| crystal | symmetry | system | theory | remark | result |
|---|---|---|---|---|---|
| MoAl4 | I4/m | - | HSE06 | - | lowest optical phonon frequency at Γ (imaginary shown as negative) 206.1 cm-1 |
| AuVS2 | R-3m, #166 | at 5 GPa | PBEsol+DMFT | - | calculated E_gap 0.00 eV |
| Ni9ZnSn2 | P4/mmm | - | PBEsol | - | calculated density 9.633 g/cm^3; mean nearest-neighbour distance 2.527 angstrom; unit-cell edge length a 3.652 angstrom; c-axis lattice parameter 10.74 angstrom; Sn-site bond length averaged over the 12 nearest neighbours 2.595 angstrom |
| ordered Cs3OCl0.5Br0.5 | Cmmm, #65 | - | PBEsol | - | formation energy -1.39 eV/atom |
| In3Ga3Se4Te2 | - | sheet | PBEsol | doubtful | CBM depth below vacuum 4.15 eV |
| Ta2CSeTe | P3m1, #156 | - | rev-vdW-DF2 | - | lowest optical phonon frequency at Γ (imaginary shown as negative) 87.31 cm-1 |
| Zn2HgTe3 | P1, #1 | - | HSE06 | - | calculated E_gap 0.67 eV |
| Zn2LaBiO6 | R-3, #148 | +5.4% shear strain between [11-20] and [1-100] | DD-r2SCANH | - | calculated E_gap 4.10 eV |
| V2MoO8 | Cmm2, #35 | -1% biaxial strain in the (010) plane | r²SCAN | - | directional harmonic mean hole mass ⟨1/m_h*⟩⁻¹ 1.888 m_0; strain energy 1.869 meV per atom; average of the two in-plane principal stresses (tension taken as positive) -2.000 GPa |
| LaY2RhPd2Al3 | Amm2, #38 | +3% uniaxial strain along [001], other dimensions held | PBEsol | - | density of states within about 0.2 eV of the Fermi energy 0.707 states/eV per atom |
| wolframite-type nickel molybdate | P2/c, #13 | -3% biaxial strain in the (001) plane | HSE06 | - | total magnetic moment per atom 0.33 μ_B/atom |
| Pd3TeSe5 | R3, #146 | - | r2SCAN-L | - | density of states within about 0.2 eV of the Fermi energy 0.410 states/eV per atom |
| NiAg8 | I4/mmm, #139 | +2.25% shear strain between [001] and [100] | r²SCAN | - | strain energy 1.456 meV per atom; shear stress component 1.218 GPa |
| FePt2Ge | Fm-3m, #225 | - | r²SCAN | - | formation energy -0.15 eV/atom |
| ZrP2O6F2 | P-3m1 | - | r2SCAN+D3(BJ) | doubtful | c-axis lattice parameter 5.699 angstrom |
| ordered Mg0.5Zn1.5BeTe3 | P3m1, #156 | - | r2SCAN+D3(BJ) | doubtful | average electron effective mass 0.41 m_0 |